Calculated properties

DFT (r2SCAN) gives Rb3NbSe3Te [R3m] an average electron effective mass of 1.21 m_0. EAM (force field) predicts that AuCu [Pm-3m] (remark: without LO-TO splitting) has a highest optical phonon frequency at Γ of 179 cm⁻¹. DFT (LDA) predicts that CsCl-type cobalt monosilicide (-1.5% (001) biaxial strain) has a DOS near E_F (about ±0.2 eV) of 0.934 states/eV per atom, a Fermi-surface average of v_F of 2.759 10⁵ m/s, a degree of spin polarisation around E_F of -28.86 % and a highest spin magnetic moment among all atomic sites of 0.256 Bohr magnetons. DFT (PBEsol) predicts that CaMgSe2 [R-3m] has an average electron effective mass of 0.41 m_0. WC predicts that ordered Mg0.5Zn1.5GeO4 [R-3m] has an average electron effective mass of 0.24 m_0. hybrid DFT (HSE06) predicts that TiNi2 [Fd-3m] has a calculated electronic band gap of 0.0 eV. TPSSh predicts that vanadium pentasulfide [P2_1/m] (+0.5% (001) biaxial strain) has a calculated electronic band gap of 0.3 eV. DFT (r2SCAN) predicts that Na2Li2SrP2 [R-3m] has an average electron effective mass of 0.42 m_0. r2SCAN+D3(BJ)-ATM gives Cs2AuCuSe2 [C2/m] an enthalpy of formation of -0.9 eV/atom. DFT (PBEsol) predicts that BaAuSi2Ge [I4mm] has a DOS near E_F (about ±0.2 eV) of 0.234 states/eV per atom, an arithmetic mean of the Voigt and Reuss shear moduli of 44.69 GPa, a VRH Young's modulus of 112.8 GPa, an elastic modulus C11 of 127.5 GPa, an elastic modulus C12 of 70.97 GPa and an elastic modulus C13 of 47.25 GPa. hybrid DFT (HSE06) gives RbO2Cl [C2/c] (remark: without LO-TO splitting) a highest optical phonon frequency at Γ of 901 cm⁻¹. rVV10 predicts that CaTc2O8 [P-3m1] (remark: without LO-TO splitting) has a highest optical phonon frequency at Γ of 932 cm⁻¹. Experimentally, SiO2 (quartz, P3121) at ambient pressure has a band gap of 9.0 eV (approximate). DFT (r2SCAN) gives α-quartz silica [P3_221] (P = 8 GPa) a calculated electronic band gap of 7.2 eV. DFT (r2SCAN) predicts that AuHg2GaTe4 [I-42m] has a mass density of 7.480 g cm⁻³, a mean NN distance of 2.715 Å, a unit cell dimension a of 6.395 Å, a unit-cell parameter c of 12.79 Å and an avg. NN distance at the Au site (4 neighbors) of 2.749 Å. PET-OMAD-S (machine-learned potential) gives CsSiH2 [C2] a volume per atom of 26 Å^3/atom. DFT (r2SCAN) gives CuCNSe [P6_3mc] (keeping the CuCNS lattice) (remark: without LO-TO splitting) a highest optical phonon frequency at Γ of 2255 cm⁻¹.